Task: estimate the r²SCAN result for Li3YSc2Se6 (space group C2/m).
Answer: ΔE(VB1–VB2) 0.00 eV

Q: What does r²SCAN give for FrOH·H2O (space group Cmc21)?
A: The energy above hull (E_hull) is 9 meV/atom, the calculated density is 5.13 g/cm3 and the spin-orbit-corrected formation energy per atom is -1.260 eV atom⁻¹.

Q: What does r²SCAN give for SrMgRuGa2 (space group P4/mmm)?
A: The zz component of the Sr electric-field-gradient tensor in its principal axis system is 0.37 ×10²¹ V/m², the Sr quadrupolar asymmetry parameter ηQ is 0.00, the modulus of the strontium nuclear quadrupole coupling e²Qq/h is 2.71 MHz, the highest pure quadrupole resonance frequency of strontium is 0.451 MHz, the zz component of the Mg electric-field-gradient tensor in its principal axis system is -4.33 ×10²¹ V/m² and the Mg quadrupolar asymmetry parameter ηQ is 0.00.

Q: What does r²SCAN give for LaNi3Si2 (space group P63/mmc)?
A: The incompressibility is 135 GPa.